Simulation summary

crystal, symmetry, method, result
TcO3F, P21/c, r²SCAN+rVV10, mean Bader charge (Tc) 2.70 e; mean Bader charge (O) -0.68 e; mean Bader charge (F) -0.66 e
hexagonal zinc indium sulfide, P3̄m1, r²SCAN+rVV10, mean Bader charge (Zn) 0.97 e; mean Bader charge (In) 1.37 e; mean Bader charge (S) -0.93 e
Al₃In₂SnSr₅, P6̄m2, DFT (r2SCAN), mean Bader charge (Sr) 1.27 e; mean Bader charge (In) -1.58 e; mean Bader charge (Al) -0.27 e; mean Bader charge (Sn) -2.34 e
Ce₃K₃MgS₈, R3̄m, r²SCAN+rVV10, mean Bader charge (K) 0.82 e; mean Bader charge (Ce) 1.96 e; mean Bader charge (Mg) 1.71 e; mean Bader charge (S) -1.26 e
GaScZnZr, F4̄3m, DFT (r2SCAN), mean Bader charge (Sc) 1.39 e; mean Bader charge (Zr) 1.01 e; mean Bader charge (Zn) -1.00 e; mean Bader charge (Ga) -1.40 e
Cr₂GeS₄, Fd3̄m, DFT (r2SCAN), mean Bader charge (Cr) 1.37 e; mean Bader charge (Ge) 0.95 e; mean Bader charge (S) -0.92 e
AgSb₂Sc, P4/nmm, DFT (r2SCAN), mean Bader charge (Sc) 1.55 e; mean Bader charge (Ag) -0.13 e; mean Bader charge (Sb) -0.71 e
Ni5AuAl4, P4/mmm, DFT (r2SCAN), mean Bader charge (Ni) -1.44 e; mean Bader charge (Au) -0.39 e; mean Bader charge (Al) 1.90 e